compound & symmetry & method & net moment [μB per atom] \\
\hline
Co₂Cu₄AgPt & Pmm2, orthorhombic & r²SCAN & 0.52 \\